DFT results

Sc2AsPSe8 in C2 / rVV10 / elastic Debye temperature θD: 211.1 K
WCo2Cu in I4/mmm / PBEsol / elastic Debye temperature θD: 443.6 K
Ga₅AlP₄Bi₂ in Pmm2 / PBEsol / elastic Debye temperature θD: 299.3 K
VPtO₄ in I4₁md / PBEsol (remark: not the ground state) / elastic Debye temperature θD: 513.9 K